First-principles data

r²SCAN+D3(BJ) run on Bi8Te9 (R-3m), +2% biaxial strain in the (0001) plane finished: calculated bandgap energy = 0.0 eV
DFT (PBE) run on rhombohedral CaTi4O8 (R-3m, No. 166) finished: total magnetic moment per atom = 0.1 μB/atom
DFT (PBE) run on monoclinic InAlPBi (Pm, No. 6) (remark: doubtful: it includes the strain energy of another functional's geometry) finished: E_form = -0.1 eV per atom
PBE+U run on orthorhombic Cd2MnVO6 (Cmcm, No. 63) finished: lattice parameter a = 8.804 angstrom, b-axis lattice constant = 13.11 angstrom, unit-cell edge length c = 5.577 angstrom